DFT results

Crystal & Symmetry & Theory & Width of the photon-energy interval showing hyperbolic behaviour [eV] & Metric chroma (C*) & L* value & Color coordinate a* & CIELAB b* & Lowest plasma energy ħω_p over all polarisations [eV] \\
\hline
orthorhombic intermetallic Sc₂TaCo₃ & Cmmm, no. 65 & r2SCAN meta-GGA & 0.00 & 4 & 75 & -1 & -4 & 2.80 \\
orthorhombic intermetallic Sr₃Ni₄Zn₄ & Immm, no. 71 & r2SCAN meta-GGA & 0.00 & 2 & 82 & 0.00 & -2 & 2.81 \\
orthorhombic intermetallic La₃Mn₄Sn₄ & Immm, no. 71 & r2SCAN meta-GGA & 0.00 & 3 & 76.1 & -2 & 2 & 1.36 \\
rhombohedral intermetallic Ca₂Au₁₀Bi₃ & R3m, no. 160 & r2SCAN+rVV10 & 0.00 & 0.0 & 80 & 0.00 & 0.0 & 1.91 \\
L21 ScAu₂Al & - & r2SCAN meta-GGA & 0.00 & 16 & 80 & 3 & 16 & 6.25 \\
tetragonal HfGeS & P4/nmm, no. 129 & r2SCAN+rVV10 & 0.55 & 1 & 72 & 0.00 & -1 & 1.12 \\
tetragonal intermetallic Er₂Cu₂Pb & P4/mbm, no. 127 & r2SCAN meta-GGA & 0.00 & 6 & 78.9 & -3 & 5 & 2.91 \\
Sc8InS4 & I4/m & r2SCAN meta-GGA & 0.00 & 3 & 72 & -1 & 3 & 1.61 \\
orthorhombic Sc₂Pt₃Si₂ (scandium platinum silicide) & Pbam, no. 55 & r2SCAN meta-GGA & 0.02 & 5.3 & 77 & 0.00 & 5 & 1.23 \\
tetragonal HfGeTe & P4/nmm, no. 129 & r2SCAN meta-GGA & 0.50 & 3 & 73 & -1 & -3 & 1.11 \\
trigonal Cr₅Se₆S₂ & P-3m1, no. 164 & r2SCAN meta-GGA & 0.00 & 3 & 67 & 0.00 & 3 & 1.24 \\
bismuth-II & - & r2SCAN meta-GGA & 0.00 & 3 & 91 & -1 & 2 & 7.28 \\
La2CuBi4 & P-4m2 & r2SCAN meta-GGA & 0.21 & 2 & 70.7 & 0.00 & -2 & 1.82 \\
monoclinic ZrTiC (zirconium titanium carbide) & C2/m, no. 12 & r2SCAN meta-GGA & 0.00 & 6 & 71 & 2 & 5 & 2.51 \\
monoclinic intermetallic Ba₂Tl₃Sn & Cm, no. 8 & r2SCAN meta-GGA & 0.00 & 2 & 80 & 0.00 & -2 & 2.29 \\
HfZr4C4 & I4/m & r2SCAN meta-GGA & 0.00 & 4 & 73 & -2 & 4 & 3.38 \\